DFT results

Calculations on the Cl(i) defect in vanadium metal (Im-3m, No. 229) (most stable site, Cl next to 6 V) with r²SCAN (remark: run without spin, though r2SCAN would give the crystal moments) yield a minimum Cl-V distance of 2.12 Å and a shortest distance from Cl to any V site of the undistorted host lattice of 1.49 Å.